## tetragonal Zn2SnO4 (zinc orthostannate) in P4_122, argon interstitial (Ar(i))
DD-RSH-CAM results
dNN(Ar–O) at q = 0: 2.31 Å